η-W3Fe3C: calculated and measured properties

Lattice constant a. Calculations give 11.05 Å with PBE. Experiment gives 11.06 Å (cubic).